DFT results

Compound & Space group & System & Functional & d(B–As) of the most stretched bond at shear strain γ = 0% [Å] & d(B–As) of the most stretched bond at shear strain γ = 1.4% [Å] & d(B–As) of the most stretched bond at shear strain γ = 3.5% [Å] & d(B–As) of the most stretched bond at shear strain γ = 7% [Å] & d(B–As) of the most stretched bond at shear strain γ = 10.5% [Å] & d(B–As) of the most stretched bond at shear strain γ = 14% [Å] \\
\hline
cubic BAs & F$\bar{4}$3m, no. 216 & in shear on (111) along [1-10], other stresses relaxed & r2SCAN & 2.072 & 2.073 & 2.074 & 2.079 & 2.087 & 2.099 \\